With DFT (r2SCAN), we obtain for ScAuGa2 [Cmcm] a ħω_p of 4.11 eV, a root-mean-square Fermi velocity of 5.36 ×10⁵ m/s, a ρ·λ of 17.6 ×10⁻¹⁶ Ω m², a smallest principal plasma frequency of 3.82 eV, a Drude plasma energy (maximum over directions) of 4.52 eV and a figure of merit ρλ along the optimal transport axis of 13.9 ×10⁻¹⁶ Ω m². With DFT (r2SCAN), we obtain for Zr3BP [Cmcm] a ħω_p of 3.20 eV, a root-mean-square Fermi velocity of 3.25 ×10⁵ m/s, a ρ·λ of 16.9 ×10⁻¹⁶ Ω m², a smallest principal plasma frequency of 2.58 eV, a Drude plasma energy (maximum over directions) of 4.14 eV and a figure of merit ρλ along the optimal transport axis of 10.8 ×10⁻¹⁶ Ω m². Calculations on Cr3Mn3B4 [Amm2] with DFT (r2SCAN) yield a ħω_p of 1.85 eV, a root-mean-square Fermi velocity of 1.89 ×10⁵ m/s, a ρ·λ of 30.2 ×10⁻¹⁶ Ω m², a smallest principal plasma frequency of 1.83 eV, a Drude plasma energy (maximum over directions) of 1.88 eV and a figure of merit ρλ along the optimal transport axis of 28.5 ×10⁻¹⁶ Ω m². Calculations on FePd4 [I4/m] with DFT (r2SCAN) yield a ħω_p of 4.27 eV, a root-mean-square Fermi velocity of 3.59 ×10⁵ m/s, a ρ·λ of 13.3 ×10⁻¹⁶ Ω m², a smallest principal plasma frequency of 3.89 eV, a Drude plasma energy (maximum over directions) of 4.45 eV and a figure of merit ρλ along the optimal transport axis of 13.3 ×10⁻¹⁶ Ω m². Calculations on ScNi3Si2 [P6/mmm] with DFT (r2SCAN) yield a ħω_p of 4.52 eV, a root-mean-square Fermi velocity of 4.05 ×10⁵ m/s, a ρ·λ of 11.7 ×10⁻¹⁶ Ω m², a smallest principal plasma frequency of 3.25 eV, a Drude plasma energy (maximum over directions) of 6.34 eV and a figure of merit ρλ along the optimal transport axis of 7.23 ×10⁻¹⁶ Ω m². With r2SCAN+rVV10, we obtain for LaGaBi2 [P6/mmm] a ħω_p of 3.29 eV, a root-mean-square Fermi velocity of 6.59 ×10⁵ m/s, a ρ·λ of 33.3 ×10⁻¹⁶ Ω m², a smallest principal plasma frequency of 2.58 eV, a Drude plasma energy (maximum over directions) of 4.38 eV and a figure of merit ρλ along the optimal transport axis of 19.7 ×10⁻¹⁶ Ω m². Calculations on Ni5PdTe8 [F-43m] with DFT (r2SCAN) yield a ħω_p of 3.55 eV, a root-mean-square Fermi velocity of 4.57 ×10⁵ m/s, a ρ·λ of 20.2 ×10⁻¹⁶ Ω m² and a spin polarization P of the electric current of 13 %. With DFT (r2SCAN), we obtain for Ba2Au5Sn3 [Ibam] a ħω_p of 3.05 eV, a root-mean-square Fermi velocity of 4.60 ×10⁵ m/s, a ρ·λ of 26.4 ×10⁻¹⁶ Ω m², a smallest principal plasma frequency of 2.55 eV, a Drude plasma energy (maximum over directions) of 3.38 eV and a figure of merit ρλ along the optimal transport axis of 20.4 ×10⁻¹⁶ Ω m². With DFT (r2SCAN), we obtain for Ta4FeRu3 [I4/mmm] a ħω_p of 4.18 eV, a root-mean-square Fermi velocity of 3.93 ×10⁵ m/s, a ρ·λ of 12.6 ×10⁻¹⁶ Ω m², a smallest principal plasma frequency of 3.56 eV, a Drude plasma energy (maximum over directions) of 4.46 eV and a figure of merit ρλ along the optimal transport axis of 11.0 ×10⁻¹⁶ Ω m². With DFT (r2SCAN), we obtain for Ir2ZrIn [I4/mmm] a ħω_p of 5.22 eV, a root-mean-square Fermi velocity of 8.73 ×10⁵ m/s, a ρ·λ of 16.0 ×10⁻¹⁶ Ω m², a smallest principal plasma frequency of 2.26 eV, a Drude plasma energy (maximum over directions) of 8.45 eV and a figure of merit ρλ along the optimal transport axis of 6.22 ×10⁻¹⁶ Ω m². With DFT (r2SCAN), we obtain for DyRhSn [P-62m] a ħω_p of 3.32 eV, a root-mean-square Fermi velocity of 3.90 ×10⁵ m/s, a ρ·λ of 20.0 ×10⁻¹⁶ Ω m², a smallest principal plasma frequency of 2.76 eV, a Drude plasma energy (maximum over directions) of 4.23 eV and a figure of merit ρλ along the optimal transport axis of 12.4 ×10⁻¹⁶ Ω m². With DFT (r2SCAN), we obtain for Y5NbRu6 [Immm] a ħω_p of 5.29 eV, a root-mean-square Fermi velocity of 6.24 ×10⁵ m/s, a ρ·λ of 11.5 ×10⁻¹⁶ Ω m², a smallest principal plasma frequency of 4.87 eV, a Drude plasma energy (maximum over directions) of 5.81 eV and a figure of merit ρλ along the optimal transport axis of 9.74 ×10⁻¹⁶ Ω m².